We ran TASK on V_O–N complex near the a-SiO$_2$/a-InGaZnO$_4$ interface (6.4 Å into the a-InGaZnO$_4$ from interface 1) (remark: one site in one model; the glass itself may hold the carrier; the defect moves or rebonds away from this site; includes a wider rearrangement of the stack; an unsure charge correction; the same calculation in HSE06 missed its lab check) and found that its (+5/+4) charge transition level above the a-InGaZnO$_4$ VBM is 0.99 eV.

When interstitial O near the interface of amorphous Al2O3 on amorphous InGaZnO4 (4.4 Å into the amorphous InGaZnO4 from interface 1, bonded to 2 O at charge +2, bonded to 2 Ga + 1 Zn at charge -2) is calculated with HISS (remark: one site in one model; includes a wider rearrangement of the stack; the defect moves or rebonds away from this site; its depth differs with its charge; the same calculation in HSE06 missed its lab check), the (+2/0) charge transition level above the a-InGaZnO$_4$ VBM is 1.35 eV.